DFT results

Formula, System, Functional, Shortest B–Mo interatomic distance [Å], B solute Bader net charge [e], "Δδ_n (normal expansion, relative to clean GB) [Å]"
bcc-Mo Σ19 (116)[1-10] symmetric tilt grain boundary containing B, "interstitial solute, areal density 3.27 nm⁻²", r2SCAN, 2.23, -1.17, 0.07